Computed values

Fe2B (C2/m) by SevenNet-0 (machine-learned potential) → softest optical mode frequency at q = 0 (negative if unstable) 191.3 cm^-1
SnMo2S5Se (Cm) by r²SCAN+rVV10 → softest optical mode frequency at q = 0 (negative if unstable) 78.43 cm^-1
N2S3O2 (C2/c) by r²SCAN+D3(BJ) → softest optical mode frequency at q = 0 (negative if unstable) 35.78 cm^-1
Li2ZrCl6 (R-3) by rVV10 → softest optical mode frequency at q = 0 (negative if unstable) 87.00 cm^-1
LaIr5Al2 (I4/mmm), same cell size and shape as LaPt5Al2 by r2SCAN → softest optical mode frequency at q = 0 (negative if unstable) -29.32 cm^-1
Cs2KInBr4 (P2/m), at 4.5 GPa by r2SCAN → softest optical mode frequency at q = 0 (negative if unstable) -28.46 cm^-1, one-third of the trace of the high-frequency dielectric tensor 3.439, isotropically averaged refractive index n(λ → ∞) 1.855
NaKTa2S4 (P-3m1) by PBEsol → softest optical mode frequency at q = 0 (negative if unstable) 41.96 cm^-1, orientation-averaged phonon thermal conductivity at room temperature 18.27 W/m-K, κ_ph(300 K) perpendicular to the c axis 25.77 W/m-K, κ_ph ∥ c at room temperature 3.271 W/m-K, directionally averaged lattice thermal conductivity at room temperature without isotope scattering 18.52 W/m-K
InGa5B2Sb8 (R3m) by MACE-MPA-0+D3(BJ) (machine-learned potential) → softest optical mode frequency at q = 0 (negative if unstable) 20.56 cm^-1